PBEsol predicts that the (101) surface of Ca5Zn4Ga (P4/mmm) (7.1 Å film) has a WF of 3.17 eV.
SCAN+rVV10 gives a (100) slab of Th2NSbO (I-4m2) (film thickness 8.0 Å) a WF of 3.00 eV.
MS-PBEl gives the (100) surface of Ca2Pd3Sb2 (C2/m) (14.9 Å film) a WF of 3.49 eV.
r2SCAN+SOC predicts that a (100) slab of ordered Y2Si0.5Ge0.5S (I-4m2) (film thickness 8.5 Å) has a WF of 3.57 eV.